DFT results

rev-vdW-DF2 predicts that graphite (C) (space group P63/mmc) (+1% biaxial strain in the (0001) plane, other dimensions held) has a minimum optical phonon frequency ω_min at the Γ point (imaginary modes negative) of 45.74 cm⁻¹.
HSE06@PBE gives TaY3O7 (space group Cmcm) (at a pressure of 4 GPa) a calculated direct band gap of 5.438 eV.